DFT results

barium titanium oxide BaTi$_6$O$_{13}$ (P-1), substitutional Hf on the Ba site; the study of a defect in HSE06 (with r²SCAN's lattice and size correction); defect's donor level by HSE06, below the conduction-band bottom 0.17 eV; defect's deepest level by HSE06, from the nearer band edge 0.84 eV
MnRuAs4 (P2/m); DFT-r2SCAN; density 7.31 g/cm³; energy above competing phases 44 meV/atom; cohesive energy 3.82 eV/atom; states at Fermi level 0.42 per eV per atom
intermetallic SrPr$_4$Sn$_{15}$ (P4/mmm), interstitial S; DFT-r2SCAN (remark: with one Sn atom pushed out of its site, with the framework broken); binding energy of one added S atom 0.78 eV
strontium hafnium tin oxide Sr$_{24}$HfSn$_3$O$_{32}$ (Pm-3m); r²SCANh; calculated band gap 4.0 eV
hafnium carbide Hf$_6$C (P-31m); DFT-PBEsol; magnetic moment 0.0 μB/atom
stannite Cu2ZnSiS4 (I-42m); r²SCAN+rVV10; magnetic moment 0.0 μB/atom
nickel sulfide Ni$_3$S$_8$ (R-3), (10-11)-oriented surface; RPBE; adsorption energy of H by RPBE -0.068 eV; adsorption energy of CO by RPBE -0.26 eV; adsorption energy of H less that of CO by RPBE 0.19 eV
titanium sulfide Ti$_3$S (Cmcm); RPBE (remark: −0.05 eV on another face); adsorption energy of Cl less that of OH by RPBE -0.421 eV
intermetallic V$_2$Re (P-3m1); DFT-r2SCAN; volume 14 Å³/atom
Sc6CN2 (C2/m); DFT-r2SCAN; volume 16 Å³/atom
TaPr$_3$O$_4$I$_6$ (P6$_3$/m), (10-10)-oriented surface; r²SCAN+rVV10 (remark: 4f levels left out); semilocal ionisation energy 6.42 eV; semilocal electron affinity 4.36 eV
nickel palladium silicide NiPdSi$_2$ (Pmn2$_1$); DFT-r2SCAN; formation energy -0.4 eV/atom
V$_2$GeN (P6$_3$/mmc), neutral Ge vacancy, at the Ge-rich extreme; DFT-r2SCAN; formation energy 1.6 eV
YCuAl (P-62m); DFT-r2SCAN; bulk modulus 88 GPa
ThNbN3 (Cmcm); DFT-r2SCAN; magnetic moment 0.0 μB/atom
Y8GaAl7O24 (P-1); DFT-r2SCAN; magnetic moment 0.0 μB/atom
niobium aluminum carbide Nb$_3$AlC$_2$ (P6$_3$/mmc); DFT-r2SCAN; volume 13 Å³/atom
Fe4Co5 (I4/mmm); r²SCAN+rVV10; volume 11 Å³/atom
Cr3S4-type Co$_3$Se$_4$, (40-1)-oriented surface; DFT-r2SCAN; surface energy 0.6 J/m2
magnesium cadmium selenide MgCd$_3$Se$_4$ (P-43m); DFT-r2SCAN; shear modulus 16 GPa; Young's modulus 43 GPa
intermetallic LaAgAl$_2$ (R-3m); DFT-r2SCAN; magnetic moment 0.0 μB/atom
Sc$_2$Ba$_3$O$_5$Te (P4/mmm); G0W0 with spin-orbit coupling; calculated band gap 3.2 eV
AuGeI$_5$ (C2/c); r²SCAN+rVV10; volume 43 Å³/atom
niobium vanadium carbide Nb$_2$VC$_2$ (C2/m), (101)-oriented surface; DFT-PBEsol; work function 3.7 eV
Zn(IO3)2 (P21); HSE06 with spin-orbit coupling where it matters, at 300 K; density-of-states mass of the electrons in HSE06 3.75 mₑ
hafnium copper oxide Hf$_3$CuO (Cmcm), (010)-oriented surface; DFT-r2SCAN; surface energy 1.6 J/m2
Rb6AlSb3 (P21/m); G0W0 with spin-orbit coupling; calculated band gap 1.3 eV
tantalum molybdenum sulfide TaMoS$_4$ (Pm); r²SCAN+D4; volume 19 Å³/atom
α-Pd$_3$Mg (I4/mmm), (116)-oriented surface; DFT-r2SCAN; surface energy 1.5 J/m2
intermetallic ZrFeAl (Amm2), (211)-oriented surface; DFT-r2SCAN; surface energy 2.1 J/m2
intermetallic NiRu$_5$Al$_6$ (Immm); DFT-r2SCAN; formation energy -0.7 eV/atom
L12 Pt3Zn (Pm-3m), (110) surface; DFT-r2SCAN; surface energy 1.8 J/m2